- PtTeSe/InSe vdW heterojunction: r2SCAN+rVV10 with HSE06 band edges electron barrier from the lower sheet into the upper -0.399 eV
- kesterite-type Cu2ZnGeTe4(001)/cubic PbS(100) heterostructure: r2SCAN+rVV10 with HSE06 band edges valence offset (film less substrate) 0.215 eV, conduction offset (film less substrate) 0.161 eV
- orthorhombic Sr2In2O5(100)/tetragonal LaCuOSe(100) heterostructure: r2SCAN+rVV10 with HSE06 band edges valence offset (film less substrate) -0.912 eV, conduction offset (film less substrate) -1.24 eV
- Fm-3m Pt(100) on Fm-3m ThGe(100): r2SCAN+rVV10 work of separation 4.31 J/m², shortest distance across 2.53 Å, contact potential 1.98 eV
- Pnma BaH2(100) on R-3m NaErS2(10-14): r2SCAN+rVV10 work of separation 1.14 J/m², shortest distance across 2.14 Å, interface dipole -0.209 eV
- MgTi on amorphous HfO2: r2SCAN with HSE06 band edges (remark: a learned potential made the glass; doubtful) hole barrier 4.41 eV
- MgI2/SbI3 vdW heterojunction: r2SCAN+rVV10 binding energy 8.90 meV/Å², spacing 3.83 Å, interface dipole -0.0319 eV
- I-42d SiO2(001) on P63mc CdBr2(0001) [4H polytype]: r2SCAN+rVV10 work of separation 0.674 J/m², shortest distance across 2.19 Å, interface dipole 2.28 eV
- HfNCl/GeSe vdW heterojunction: r2SCAN+rVV10 with HSE06 band edges electron barrier from the lower sheet into the upper -0.929 eV
- tetragonal Cu2ZnSiTe4(001) with a cubic RuAl(100) overlayer: r2SCAN+rVV10 (remark: this method failed a lab check: work of separation) work of separation 2.89 J/m²
- Ta4AlC3 MAX phase: r2SCAN net magnetic moment 0.0 μB per atom
- HfO2(011) (Pbca) with a hexagonal WC(11-20) overlayer: r2SCAN+rVV10 (remark: this method failed a lab check: work of separation) work of separation 2.42 J/m²